Computed values

DD-PBE0 on HSE06 geometries run on 3C-SiC [F-43m], interstitial H, 3C polytype, charge 0, spin 1/2, about Cs symmetry, nucleus: C with 1 H at 1.08 Å and 3 Si at 1.87 Å, 2.74 Å from the atom with the most spin (remark: this charge is never the stable one; the cell is far too small for this state) finished: A_iso(¹³C) = 39.7 MHz, anisotropic ¹³C HFC A_aniso (A∥ = A_iso + 2A_aniso) = 1.11 MHz, net spin within the atom's Voronoi cell = 0.012 electrons